W2RhIr5 (space group #38) was studied in DFT-r2SCAN, where its W-5d N(EF) per eV per W atom equals 0.50, its Rh-4d N(EF) per eV per Rh atom equals 0.62 and its Ir-5d N(EF) per eV per Ir atom equals 0.49. Within DFT-r2SCAN, MgAg8Ga6 (space group R-3) is found to have an Ag-4d N(EF) per eV per Ag atom of 0.050, a Ga-4s N(EF) per eV per Ga atom of 0.090 and a Ga-4p N(EF) per eV per Ga atom of 0.40. La3MgPd2 (space group #123) was studied in DFT-r2SCAN, where its La-5d N(EF) per eV per La atom equals 1.09, its La-4f N(EF) per eV per La atom equals 0.12 and its Pd-4d N(EF) per eV per Pd atom equals 0.20. Within DFT-r2SCAN, LaY2Pd2 (space group #127) is found to have a La-5d N(EF) per eV per La atom of 1.79, a La-4f N(EF) per eV per La atom of 0.17, an Y-4d N(EF) per eV per Y atom of 1.19 and a Pd-4d N(EF) per eV per Pd atom of 0.16. Within r2SCAN+rVV10, LaBiS (space group #139) is found to have a La-5d N(EF) per eV per La atom of 0.075, a La-4f N(EF) per eV per La atom of 0.013, a Bi-6s N(EF) per eV per Bi atom of 0.023, a Bi-6p N(EF) per eV per Bi atom of 0.14 and a S-3p N(EF) per eV per S atom of 0.007. Y2Pt4InGa3 (space group #115) was studied in DFT-r2SCAN, where its Y-4d N(EF) per eV per Y atom equals 0.73, its Pt-5d N(EF) per eV per Pt atom equals 0.23, its In-5s N(EF) per eV per In atom equals 0.054, its In-5p N(EF) per eV per In atom equals 0.59, its Ga-4s N(EF) per eV per Ga atom equals 0.043 and its Ga-4p N(EF) per eV per Ga atom equals 0.45. ScFe2RuC (space group #123) was studied in DFT-r2SCAN, where its Sc-3d N(EF) per eV per Sc atom equals 0.24, its Fe-3d N(EF) per eV per Fe atom equals 0.40, its Ru-4d N(EF) per eV per Ru atom equals 0.38 and its C-2p N(EF) per eV per C atom equals 0.048. La6SnSb2Te3 (space group #12) was studied in r2SCAN+rVV10, where its Te-5s N(EF) per eV per Te atom equals 0.002 and its Te-5p N(EF) per eV per Te atom equals 0.058. MgIn6Ga (space group #123) was studied in DFT-r2SCAN, where its In-5s N(EF) per eV per In atom equals 0.11, its In-5p N(EF) per eV per In atom equals 0.25, its Ga-4s N(EF) per eV per Ga atom equals 0.10 and its Ga-4p N(EF) per eV per Ga atom equals 0.23. Mn3B (space group #63) was studied in DFT-r2SCAN, where its Mn-3d N(EF) per eV per Mn atom equals 0.25 and its B-2p N(EF) per eV per B atom equals 0.069. Within DFT-r2SCAN, LaHfB4 (space group #191) is found to have a La-5d N(EF) per eV per La atom of 0.76, a La-4f N(EF) per eV per La atom of 0.12, a Hf-5d N(EF) per eV per Hf atom of 0.34 and a B-2p N(EF) per eV per B atom of 0.10. HoPtGe2 (space group #71) was studied in DFT-r2SCAN, where its Ho-5d N(EF) per eV per Ho atom equals 0.37, its Pt-5d N(EF) per eV per Pt atom equals 0.14, its Ge-4s N(EF) per eV per Ge atom equals 0.029 and its Ge-4p N(EF) per eV per Ge atom equals 0.19. AgPd2S4 (space group #227) was studied in DFT-r2SCAN, where its Ag-4d N(EF) per eV per Ag atom equals 0.12, its Pd-4d N(EF) per eV per Pd atom equals 0.81 and its S-3p N(EF) per eV per S atom equals 0.62. Within DFT-r2SCAN, ThRu2GeSi (space group I4mm) is found to have a Th-6d N(EF) per eV per Th atom of 0.55, a Th-5f N(EF) per eV per Th atom of 0.22, a Ru-4d N(EF) per eV per Ru atom of 0.42, a Ge-4s N(EF) per eV per Ge atom of 0.023, a Ge-4p N(EF) per eV per Ge atom of 0.20 and a Si-3p N(EF) per eV per Si atom of 0.15. Ca3LaSn2 (space group #26) was studied in DFT-r2SCAN, where its Ca-3d N(EF) per eV per Ca atom equals 0.31, its La-5d N(EF) per eV per La atom equals 0.86, its La-4f N(EF) per eV per La atom equals 0.071, its Sn-5s N(EF) per eV per Sn atom equals 0.008 and its Sn-5p N(EF) per eV per Sn atom equals 0.16. Within DFT-r2SCAN, Ca2Pt4AuGe3 (space group #115) is found to have a Ca-3d N(EF) per eV per Ca atom of 0.28, a Pt-5d N(EF) per eV per Pt atom of 0.48, an Au-5d N(EF) per eV per Au atom of 0.12, a Ge-4s N(EF) per eV per Ge atom of 0.049 and a Ge-4p N(EF) per eV per Ge atom of 0.55.